Calculated properties

With r2SCAN ΔSCF on r2SCAN+rVV10 geometries, we obtain for a Ti atom (bonded to 4 F, and to 3 O of the surface) of intact adsorbed TiF4 on bare α-Al2O3(0001) (coverage 0.73 per nm²) (remark: its lab check passed, but had no case like this; partly dissociated, with a bond stretched by over 18%; its calibration, in a metal, may not carry over; less sure, as electrons probably drifted into a level that the hole pulls down; less sure for a transition metal in a compound) a binding energy Eb of the titanium 2p3/2 level with respect to the vacuum level of the surface without adsorbates (calibrated to one measured line) of 464.46 eV.
With binary-encounter-Bethe (BEB) theory on G0W0 levels//ωB97X-D3(BJ), we obtain for gaseous Si(O)HMe (name: hydrido(methyl)oxosilicon) (remark: this method missed its lab check) a maximum of the total ionization cross section σ_ion(E) for electron collisions of 8.24 Å².
Calculations on the recoil ejection of H from the surface of (100) face of Si₀.₅Ge₀.₅, 2×1 reconstructed and covered with one hydrogen per dimer atom, after gaining 3.3 HF units per square nanometer (PKA: H with 1 H–Ge bond to the surface, depth from topmost atom: 1.79 Å, E_PKA = 3.356 eV, direction: outward normal, cell: 1.22 nm², temperature: 0 K, one trajectory) with r2SCAN molecular dynamics yield a highest force resisting the escape of H from the surface of 2.78 eV/Å, a height of the H atom above its initial position when the force peaks of 0.53 Å, a polar angle of the outgoing velocity as the H comes free of 33 deg, an in-plane kinetic energy of H on leaving the surface of 0.05 eV, a kinetic energy of the substrate when H clears the surface of 0.02 eV and a max. displacement in the slab as the H gets clear of 0.06 Å.
Calculations on a Mo atom (bonded to 3 C, and to O and 3 Ru of the surface) of intact adsorbed Mo(C6H6)2 on Ru(0001)-p(2×2)-O (θ = 1/4, hcp sites) (θ = 0.99 nm⁻²) with r2SCAN ΔSCF on r2SCAN+rVV10 geometries (remark: not checked against measurements; partly dissociated, with a bond stretched by over 18%; at best metastable, as a reacted form is lower; a bond of the surface opens; less sure for a transition metal in a compound) yield a shift in Mo 3d5/2 core ionisation energy (binding energy plus adsorbate-free surface work function) relative to molybdenum attached to 12 C in Mo(C₆H₆)₂ gas of 0.87 eV, an initial-state Mo 3d5/2 binding energy shift (vs. Mo bound to 12 C in gaseous Mo(C₆H₆)₂, work function of the adsorbate-free surface added) of 3.75 eV and a final-state (FS) term of the Mo 3d5/2 CLS (ref. Mo bound to 12 C in Mo(C₆H₆)₂ gas, adsorbate-free surface WF added) of -2.88 eV.